Calculated properties

- anti-NiAs-type niobium nitride(10-10), film 10.2 angstroms in thickness: GGA-PBEsol near-Fermi-level density of states (DOS, window half-width ≈ 0.2 eV) 0.503 states/eV per atom
- Mo$_2$Ti$_2$CN$_3$(100) in Imm2, orthorhombic, film 4.3 angstroms in thickness: GGA-PBEsol near-Fermi-level density of states (DOS, window half-width ≈ 0.2 eV) 0.649 states/eV per atom
- LiCdO2 in R-3m, (11-20) surface, 8.0 Å film: vdW-DF-C09 near-Fermi-level density of states (DOS, window half-width ≈ 0.2 eV) 0.879 states/eV per atom
- theta-CuAl$_2$(101), film 9.4 angstroms in thickness: GGA-PBEsol near-Fermi-level density of states (DOS, window half-width ≈ 0.2 eV) 0.383 states/eV per atom
- NiAs, (11-20) film, about 7 Å thick: GGA-PBEsol near-Fermi-level density of states (DOS, window half-width ≈ 0.2 eV) 0.608 states/eV per atom
- Ti$_5$C$_2$N$_3$(100) in C2/m, monoclinic, film 13.1 angstroms in thickness: GGA-PBEsol near-Fermi-level density of states (DOS, window half-width ≈ 0.2 eV) 0.445 states/eV per atom
- PbGe(110) in F-43m, cubic, film 11.4 angstroms in thickness: GGA-PBE (remark: doubtful) near-Fermi-level density of states (DOS, window half-width ≈ 0.2 eV) 0.245 states/eV per atom
- MoRu in P-6m2, (11-20) surface, 6.8 Å film: GGA-PBEsol near-Fermi-level density of states (DOS, window half-width ≈ 0.2 eV) 1.205 states/eV per atom